- Y4Ga3Al (space group Pmm2), neutral Y-on-Ga antisite (site 3 of 3), 32-atom cell: LDA DOS near E_F (about ±0.4 eV) 0.887 states/eV per atom
- Co2PdNi4 (space group R3m), (11-20) surface, 6.3 Å film: SevenNet-l3i5 (machine-learned potential) γ_surf 2.26 J/m2
- V6IrGe (space group Pm-3, #200), neutral antisite vanadium on the germanium sublattice, 32-atom cell: HSE06 DOS near E_F (about ±0.4 eV) 0.636 states/eV per atom
- Pb2SSe (space group I41/amd), (110) surface, 8.5 Å film: r²SCAN ionization potential (IP) 4.77 eV
- Sb4S3SeTe2 (space group Cm, #8), silicon-for-antimony substitution (Si_Sb) (next to 6 Te), 1 in 12: rVV10 ΔE_sub 0.65 eV
- LaCu4In (space group F-43m, #216), potassium-for-lanthanum substitution (K_La), 1 in 4: PET-OMat-S+D3(BJ) (machine-learned potential) ΔE_sub 2.33 eV
- RbBaBr3 (space group Pmmn, #59), (100)-oriented surface, 4.9 Å film: vdW-DF3-opt2 ionization potential (IP) 6.59 eV
- Y5SiSe5 (space group P-1, #2), neutral vacancy on the yttrium sublattice (V_Y) (site 2 of 3), 33-atom cell: LDA DOS near E_F (about ±0.4 eV) 0.142 states/eV per atom
- Ta3Nb2VC6 (space group C2/m, #12): BEEF-vdW DOS near E_F (about ±0.4 eV) 0.419 states/eV per atom
- Ca2Ir3Si (space group R-3m), As substituting for Si, 1 in 4: r2SCAN+SOC DOS near E_F (about ±0.4 eV) 0.626 states/eV per atom
- Ti4Nb4Zn (space group I4/mmm, #139), (100)-oriented surface, 9.4 Å film: r²SCAN γ_surf 2.18 J/m2
- fluorite-type cobalt disilicide (space group Fm-3m, #225): BEEF-vdW DOS near E_F (about ±0.4 eV) 0.386 states/eV per atom